First-principles data

Crystal	Symmetry	Method	Volume [Å³/atom]
Ga4As3Sb	Pmm2	DFT (r2SCAN)	24.2